According to ωB97M-V/SMD//B3LYP-D4 with no outer waters, the dication [Cu(C₃H₄N₂)₃(H₂O)₂]²⁺ in water (square pyramidal, doublet, ligand bound by 3 ring N, protonated at ring N ×3; ligand, in any protonation state: imidazole) has a lowest Wiberg bond order from Cu to the ligand's ring N of 0.24, a highest Wiberg bond order from Cu to the ligand's ring N of 0.26, a smallest Wiberg bond order among the Cu–OH2 bonds of 0.05 and a WBI_max(Cu–OH₂) of 0.14.